Formula	Space group	Case	Theory	Volume [Å^3/atom]
Zr-Ti-Ga-Bi compound Zr₃Ti₃GaBi₂	P-62m, hexagonal	biaxially strained by +1.6% in the (0001) plane	r²SCAN	21